compound	system	functional	remark	result
H-terminated AlN(0001)-(2×2) with N adatoms	reaction GeH4(g) + H* → GeH3* + H2(g) (exchange with a surface group; the molecule's H atom bonds to the surface group's H atom, and the rest of the molecule stays on the surface) at a surface N adatom, 1.00 nm² surface cell	ωB97M-V//r2SCAN+rVV10	not checked against measurements; other bonds change too; the product isn't quite the equation's	reaction energy after desorption of the gaseous product, relative to the separated reactants 2.41 eV; product desorption energy 0.10 eV
a-Ga$_{2}$O$_{3}$	reaction Ga-O + H2 → Ga-H + H-O of one molecule with one Ga-O bond, for one representative 1.92 Å Ga–O bond, attacked Ga coordinated by 5 O, leaving O by 3 Ga, at 113° and 115° to the breaking bond	rev-vdW-DF2 on r2SCAN+rVV10 geometries	the same calculation in r2SCAN+rVV10 missed its lab check on reaction energies; a learned potential made the glass; other bonds change too; the search is unsure in glasses with a metal; reducing the cations instead may be far more favourable	reaction energy relative to the gas-phase molecule and the pristine glass (negative = exothermic) 1.08 eV
the reaction HCOOH* → HCO* + OH* on Rh(111) precovered with 1.9 (MeCp) per nm²	1.57 nm² cell	optB88-vdW//rev-vdW-DF2	not checked against measurements	energy change of the surface reaction, each species adsorbed on its own -0.19 eV
reaction Cu(cyclo[CH2CH2CHCHCH2CHCHCH])* → Cu* + cyclo[CH2CH2CHCHCH2CHCHCH]* on Al/Cu-terminated η2-CuAl(001) (axes b < c < a)	-	optB88-vdW//rev-vdW-DF2	this method puts whole depositions too far uphill	energy change of the surface reaction, each species adsorbed on its own -0.20 eV
H loss from SiH$_{3}$CH$_{3}$* to give SiH$_{2}$CH$_{3}$* and H* on the Si-terminated (110) facet of Mo$_{3}$Si already carrying 7.4 Br adatoms per nm²	surface cell area 1.35 nm²	RPBE//rev-vdW-DF2	not checked against measurements	energy change of the surface reaction, each species adsorbed on its own 1.03 eV
bare (10$\bar{1}$0) surface of β-Si$_{3}$N$_{4}$	etch step CH2F2(g) → CH2F (on 1 N) + F (on 1 Si), with the surface's N-Si parted (CH2F2 breaking its C-F bond), 1.32 nm² surface cell	r2SCAN+rVV10	not checked against measurements	ΔE (separated reactants → product) -4.93 eV
α-cristobalite SiO$_{2}$(101) terminated by 4.9 non-geminal single silanol groups per nm²	reaction O-AlMeCl* + OH → O-AlCl(OH)* + Me (ligand's substitution by a radical; following O-H* + AlMe2Cl → O-AlMeCl* + CH4; the grafted Al is bonded to one O and one OH of the surface), 1.63 nm² surface cell	r2SCAN+rVV10	not checked against measurements	reaction energy after desorption of the gaseous product, relative to the separated reactants -2.00 eV; reaction energy from separated reactants to separated products, best site found -2.21 eV; reaction energy ΔE, separated reactants → adsorbed products (before desorption) -2.14 eV; product desorption energy 0.13 eV
reaction Cu(acac)* → Cu* + acac* on Al/Cu-terminated θ-CuAl2(101)	acac: acetylacetonate	rev-vdW-DF2	this method puts whole depositions too far uphill	energy change of the surface reaction, each species adsorbed on its own -0.21 eV
Si$_{3}$H$_{8}$* → SiH$_{3}$SiHSiH$_{3}$* + H* on Co/Si-terminated CoSi(100) with 2.6 acac per nm²	1.56 nm² cell, acac: acetylacetonate	RPBE//rev-vdW-DF2	not checked against measurements; an adsorbate has partly split; it may split as it lands	energy change of the surface reaction, each species adsorbed on its own -0.04 eV
clean (111) surface of Al	reaction Cu(acac)2 → Cu(acac)* + acac* (dissociative adsorption), 1.10 nm² surface cell	RPBE//r2SCAN+rVV10	not checked against measurements	reaction energy ΔE, separated reactants → product -1.50 eV; E(product, best site found) − E(separated reactants) -1.67 eV
reaction Al(CH2CHCH2)(N(CH3)2)* → Al(N(CH3)2)* + CH2CHCH2* on Al-terminated Ni2Al3(10-11)	-	rev-vdW-DF2	this method puts whole depositions too far uphill	energy change of the surface reaction, each species adsorbed on its own 0.08 eV
cyclo[CH(SiCl$_{3}$)CHCHCHCH](ads) → C5H5(ads) + SiCl$_{3}$(ads) over Si-terminated Mo$_{5}$Si$_{3}$ (110)	-	r2SCAN+rVV10//rev-vdW-DF2	not checked against measurements	energy change of the surface reaction, each species adsorbed on its own 0.03 eV
reaction Zr(CH3O)(MeCp)2(CH2)* → Zr(CH3O)(MeCp)2* + CH2* on Si-terminated ZrSi2(021) (axes c < a < b)	-	r2SCAN+rVV10//rev-vdW-DF2	this method puts whole depositions too far uphill	energy change of the surface reaction, each species adsorbed on its own -0.04 eV
amorphous HfO2 with 6.7 OH per nm²	etch step *Hf + *OH + HCl(g) → *Hf-Cl + H2O(g) (HCl turning OH into H2O), 1.19 nm² cell	RPBE//r2SCAN+rVV10	not checked against measurements; one patch of a glass that a learned potential made	ΔE$_{r}$ from isolated reactants to desorbed products 0.15 eV; overall reaction energy at the most favorable site found, separated reactants to separated products -0.64 eV; reaction energy before product desorption, relative to the separated reactants -0.18 eV
step in which adsorbed Ir(CH$_{2}$CHCH$_{2}$)(CO)$_{3}$ and adsorbed O react to give adsorbed Ir(CO)$_{3}$ and adsorbed CH$_{2}$CH(CH$_{2}$)O on Ir(100)	-	rev-vdW-DF2	this method puts whole depositions too far uphill	energy change of the surface reaction, each species adsorbed on its own -0.26 eV
CH$_{3}$OH* → CH$_{3}$O* + H* on Mo(321) precovered with 10.8 F/nm²	surface cell area 1.11 nm²	rev-vdW-DF2	not checked against measurements	energy change of the surface reaction, each species adsorbed on its own -0.87 eV